DFT results

Formula	Space group	observed	Theory	Remark	Result
Cs4CrSiP4	P-1	-	r²SCAN+rVV10	-	largest atom-resolved magnetic moment 1.94 Bohr magnetons; volume magnetization μ_0M 0.00 T; ferromagnetic stabilization energy relative to the lowest competing magnetic order -22 meV per magnetic atom
monoclinic NbFeO4	P2/c, #13	-	r²SCAN+rVV10	-	largest atom-resolved magnetic moment 3.82 Bohr magnetons; volume magnetization μ_0M 0.00 T; ferromagnetic stabilization energy relative to the lowest competing magnetic order -62 meV per magnetic atom
MnSO4	Cc, #9	MnSO4 (orthorhombic, Cmcm): ordered moment 4.8 μB (for Mn, 4.2 K)	PBE	-	largest atom-resolved magnetic moment 3.98 Bohr magnetons; volume magnetization μ_0M 0.00 T; ferromagnetic stabilization energy relative to the lowest competing magnetic order -10 meV per magnetic atom
FeTiSiO5	Cc	-	PBEsol	-	largest atom-resolved magnetic moment 3.36 Bohr magnetons; volume magnetization μ_0M 0.00 T; ferromagnetic stabilization energy relative to the lowest competing magnetic order -40 meV per magnetic atom
ScFe3Co2	P6/mmm	-	PBE	-	largest atom-resolved magnetic moment 2.33 Bohr magnetons; volume magnetization μ_0M 1.36 T; abs(P(E_F)) 49 %; ferromagnetic stabilization energy relative to the lowest competing magnetic order 72.5 meV per magnetic atom
Cr2PSe3Cl3	Cc, #9	-	PBE	-	largest atom-resolved magnetic moment 2.74 Bohr magnetons; volume magnetization μ_0M 0.32 T; ferromagnetic stabilization energy relative to the lowest competing magnetic order 18 meV per magnetic atom
CsV3Te3 (cesium vanadium telluride)	P-1, #2	-	r²SCAN+rVV10	-	largest atom-resolved magnetic moment 1.76 Bohr magnetons; volume magnetization μ_0M 0.00 T; ferromagnetic stabilization energy relative to the lowest competing magnetic order -198.5 meV per magnetic atom
FeGeO3 clinopyroxene	C2/c, #15	-	r²SCAN+U	-	largest atom-resolved magnetic moment 3.49 Bohr magnetons; volume magnetization μ_0M 0.00 T; ferromagnetic stabilization energy relative to the lowest competing magnetic order -3 meV per magnetic atom
CuCoF6 (copper cobalt fluoride)	C2, #5	-	r²SCAN+U	-	largest atom-resolved magnetic moment 3.17 Bohr magnetons; volume magnetization μ_0M 0.82 T
RbNiFeF6	F-43m	-	r2SCAN	-	largest atom-resolved magnetic moment 3.99 Bohr magnetons; volume magnetization μ_0M 0.28 T
SmMoO3 (samarium molybdenum oxide)	Pnma, #62	-	r2SCAN	4f moments left out	largest atom-resolved magnetic moment 1.49 Bohr magnetons; volume magnetization μ_0M 0.00 T; ferromagnetic stabilization energy relative to the lowest competing magnetic order -169 meV per magnetic atom
CeTi7Fe8	Pm-3m	-	r2SCAN	-	largest atom-resolved magnetic moment 1.97 Bohr magnetons; volume magnetization μ_0M 0.28 T; abs(P(E_F)) 34 %
MnRhH2 (manganese rhodium hydride)	P4/mmm, #123	-	r2SCAN	-	largest atom-resolved magnetic moment 3.96 Bohr magnetons; volume magnetization μ_0M 0.00 T; abs(P(E_F)) 0.0 %; ferromagnetic stabilization energy relative to the lowest competing magnetic order -138 meV per magnetic atom
KLiMnTe2 (potassium lithium manganese telluride)	I-4m2, #119	-	r2SCAN	-	largest atom-resolved magnetic moment 4.32 Bohr magnetons; volume magnetization μ_0M 0.00 T; ferromagnetic stabilization energy relative to the lowest competing magnetic order -83 meV per magnetic atom
Mn4AuAl intermetallic	P4/mmm, #123	-	r2SCAN	-	largest atom-resolved magnetic moment 3.86 Bohr magnetons; volume magnetization μ_0M 0.00 T; abs(P(E_F)) 0.0 %; ferromagnetic stabilization energy relative to the lowest competing magnetic order -197 meV per magnetic atom
MnAs (manganese arsenide)	Fm-3m, #225	MnAs (NiAs type, P63/mmc): ordered moment 2.7 μB (powder, for Mn, 293 K, magnetic form factor extrapolated to zero scattering vector, neutron diffraction); MnAs (P63/mmc): saturation magnetisation 1.09 T (extrapolated to 0 K)	r2SCAN	-	largest atom-resolved magnetic moment 3.99 Bohr magnetons; volume magnetization μ_0M 1.30 T; abs(P(E_F)) 64 %; ferromagnetic stabilization energy relative to the lowest competing magnetic order 42 meV per magnetic atom